Computed values

PBEsol on r2SCAN+rVV10 geometries predicts that ferroelectric orthorhombic (Pca2_1) Hf$_{0.5}$Zr$_{0.5}$O$_{2}$(111) sandwiched between short-circuited Rh(111) electrodes (6 cation planes thick, ordered alloy, fcc Rh strained to fit the film, abrupt single-domain model, polarization counted from cubic fluorite, with 1/2 N added for each outermost cation at its top interface) (remark: not checked against measurements; such voltages were far off in lab checks, mostly with the wrong sign) has a built-in potential at zero displacement field (top minus bottom electron barrier) of 0.34 V. RPBE on r2SCAN+rVV10 geometries predicts that a ferroelectric Pca2_1 Hf$_{0.5}$Zr$_{0.5}$O$_{2}$(001) film sandwiched between Ti-terminated TiN(111) electrodes under short-circuit conditions (8 cation planes thick, ordered alloy, rock-salt TiN strained to fit the film, abrupt single-domain model, polarization counted from cubic fluorite, with Sc in place of all the outermost cations and 1/2 O removed for each outermost cation at its top interface) (remark: not checked against measurements; electrons in the film probably pin an interface's barrier; such voltages were far off in lab checks, mostly with the wrong sign) has a built-in potential at zero displacement field (top minus bottom electron barrier) of 0.72 V. LDA on r2SCAN+rVV10 geometries gives ferroelectric orthorhombic (Pca2_1) Hf$_{0.5}$Zr$_{0.5}$O$_{2}$(111) sandwiched between short-circuited Pt(111) electrodes (6 cation planes thick, ordered alloy, fcc Pt strained to fit the film, abrupt single-domain model, polarization counted from cubic fluorite, with Nb in place of all the outermost cations and 1/2 O added for each outermost cation at its top interface) (remark: not checked against measurements; an electrode reconstructed; rough, as the potential in the film isn't linear; such voltages were far off in lab checks, mostly with the wrong sign) a built-in potential at zero displacement field (top minus bottom electron barrier) of -0.43 V. r2SCAN+rVV10 gives a ferroelectric Pca2_1 ZrO$_{2}$(001) film sandwiched between Ti-terminated TiN(111) electrodes under short-circuit conditions (8 cation planes thick, rock-salt TiN strained to fit the film, abrupt single-domain model, polarization counted from cubic fluorite, with 1/2 O removed and 1/2 F added for each outermost cation at its top interface) (remark: not checked against measurements; a band edge is near the Fermi level in r2SCAN+rVV10, so carriers may spill into the film; electrons in the film probably pin an interface's barrier; such voltages were far off in lab checks, mostly with the wrong sign) a built-in potential at zero displacement field (top minus bottom electron barrier) of 0.18 V. TASK on r2SCAN+rVV10 geometries predicts that a shorted capacitor of polar (Pca21) Hf0.5Zr0.5O2 (111) between Ir(111) electrodes (6 cation planes thick, ordered alloy, fcc Ir strained to fit the film, abrupt single-domain model, polarization counted from cubic fluorite, with 1/2 O added and 1/2 H added for each outermost cation at its top interface) (remark: not checked against measurements; such voltages were far off in lab checks, mostly with the wrong sign) has a built-in potential at zero displacement field (top minus bottom electron barrier) of 0.50 V. LDA on r2SCAN+rVV10 geometries predicts that a shorted capacitor of polar (Pca21) Hf0.5Zr0.5O2 (001) between Mo(110) electrodes (8 cation planes thick, ordered alloy, bcc Mo strained to fit the film, abrupt single-domain model, polarization counted from cubic fluorite, with 1/2 O removed and 1/2 F added for each outermost cation at its top interface) (remark: not checked against measurements; such voltages were far off in lab checks, mostly with the wrong sign) has a built-in potential at zero displacement field (top minus bottom electron barrier) of 0.01 V. TASK on r2SCAN+rVV10 geometries gives a shorted capacitor of polar (Pca21) Hf0.5Zr0.5O2 (001) between Ta-ended TaN(111) electrodes (8 cation planes thick, ordered alloy, rock-salt TaN strained to fit the film, abrupt single-domain model, polarization counted from cubic fluorite, with 1/2 O removed for each outermost cation at its top interface) (remark: not checked against measurements; an electrode reconstructed; such voltages were far off in lab checks, mostly with the wrong sign) a built-in potential at zero displacement field (top minus bottom electron barrier) of -0.56 V. PBEsol on r2SCAN+rVV10 geometries predicts that the Mo(110)/w-Al$_{0.67}$Sc$_{0.33}$N(0001)/Mo(110) capacitor in short circuit (8 cation planes thick, ordered alloy with zigzag chains of the rarer cation, bcc Mo strained to fit the film, abrupt single-domain model, with Al in place of the metal of the electrode's first plane at its top interface) (remark: not checked against measurements; an electrode reconstructed; such voltages were far off in lab checks, mostly with the wrong sign) has a built-in potential at zero displacement field (top minus bottom electron barrier) of -0.21 V.